First-principles data

Crystal, Case, Theory, Remark, Result
W on In's site with added H near the interface of amorphous HfO2 on amorphous In3GaZn2O8, 3.0 Å into the amorphous In3GaZn2O8 from interface 1, HISS, one site in one model; the glass itself may hold the carrier; the passivant doesn't stay bonded at the defect; the same calculation in HSE06 missed its lab check, transition level above valence band of amorphous In3GaZn2O8 (+4/+3) 2.61 eV; transition level above valence band of amorphous In3GaZn2O8 (+3/+1) 2.97 eV
an O vacancy with 2 N in place of 2 O beside it near the interface of amorphous Al2O3 on amorphous In3GaZn2O8, 0.4 Å into the amorphous Al2O3 from interface 1, TASK, one site in one model; the glass itself may hold the carrier; the same calculation in HSE06 missed its lab check, transition level above valence band of amorphous In3GaZn2O8 (+1/0) 0.93 eV